First-principles data

According to RPBE, diffusion of the pair of substitutional As and a vacancy on Si sites along the (011) twin boundary in MnP-type NiSi (remark: not checked against measurements) has an E_seg relative to the same defect in bulk NiSi (negative = bound) of -0.23 eV.